With r²SCAN, we obtain for the (100) surface of CaNbIr2Al (space group I-4m2) (4.1 Å film) a WF of 3.79 eV.

With PBEsol, we obtain for hexagonal yttrium rhodium silicide Y2Rh3Si (space group P63/mmc, no. 194) a ΔH_f of -0.96 eV atom⁻¹.

Calculations on a substitutional tungsten impurity at the hafnium site (W_{Hf}) (14-fold site) in trigonal Hf6BGe2 (space group P31m, no. 157) (sublattice concentration 1/18) with MS0 yield a density of states within about 0.4 eV of the Fermi energy of 0.492 states/eV per atom.

Calculations on a neutral O vacancy (site 4 of 4) in KLa2TaO6 (space group C2/m) (40-atom cell) with r²SCAN yield a largest displacement magnitude among host-lattice atoms of 0.141 Å.

Calculations on hexagonal Ni2AsSe2 (space group P63/mmc, no. 194) with r2SCAN+D3(BJ) yield an atomic volume of 16.5 A^3/atom.

With MACE-MPA-0+D3(BJ) (machine-learned potential), we obtain for monoclinic zirconium titanium tin sulfide ZrTi2Sn2S10 (space group C2/m, no. 12) an atomic volume of 20.8 A^3/atom.

With r²SCAN, we obtain for the (100) surface of EuC2 (space group I4/mmm) (3.8 Å film) (remark: doubtful) a WF of 3.51 eV.

Calculations on the neutral nickel vacancy (V_{Ni}) (site 2 of 3) in tetragonal calcium nickel phosphide Ca2Ni3P4 (space group P-4m2, no. 115) (simulation box of 36 atoms) with LDA yield a density of states within about 0.4 eV of the Fermi energy of 0.491 states/eV per atom.

With r²SCAN, we obtain for the (100) surface plane of orthorhombic Ga5NAs4 (space group Imm2, no. 44) (7.7 Å thick) a surface energy of 0.58 J m⁻².

Calculations on the (100) surface plane of orthorhombic Cu2SiTe3 (space group Imm2, no. 44) (8.4 Å thick) with r²SCAN yield a density of states within about 0.2 eV of the Fermi energy of 0.160 states/eV per atom.

Calculations on rhombohedral rubidium europium oxide RbEuO2 (space group R-3m, no. 166) with PBEsol yield a density of states within about 0.4 eV of the Fermi energy of 1.093 states/eV per atom, an electron spin polarization in an energy window around E_F of 100 % and a largest local spin magnetic moment μ_spin of 6.084 μ_B.

With MEAM (force field), we obtain for the (311) surface of Pd (space group Fm-3m) (10.5 Å film) a surface energy of 1.73 J m⁻². Experimentally, Pd (fcc, Fm-3m) has a mean surface energy of 2.1 J/m².